DFT results

Q: What does r2SCAN+rVV10 and r2SCAN give for CuH10C10P2O2I in C2, no. 5?
A: The electron polaron coupling constant α is 1.71, the electron polaron binding energy is 56 meV, the electron effective mass including polaronic renormalisation is 5.0 m0, the valence-band Fröhlich constant is 1.26, the Eb (hole polaron) is 42 meV and the effective longitudinal optical phonon frequency is 33 meV.